formula, space group, method, Vzz at the Tl nucleus [×10²¹ V/m²], (Vxx − Vyy)/Vzz at the Tl site, Vzz at the Mo nucleus [×10²¹ V/m²], (Vxx − Vyy)/Vzz at the Mo site, Mo quadrupolar coupling constant CQ (absolute value) [MHz], highest pure quadrupole resonance frequency of molybdenum [MHz]
monoclinic TlMoF6, "C2/m, #12", r2SCAN+U, 3.80, 0.80, 17.5, 0.19, 9.29, 2.77